Computed values

Task: estimate the HSE06 result for the (110) Ca5GeZn4 surface in No. 123 (film thickness 10.1 Å).
Answer: density of states within about 0.2 eV of the Fermi energy 0.547 states/eV per atom

Q: What does MS1 give for a neutral vacancy on the Br sublattice (V_Br) in Ba2BrF2I in No. 99 (24-atom host supercell)?
A: The net spin magnetization integrated over the cell is 0.999 μB and the maximum atom-resolved spin moment is 0.016 μB.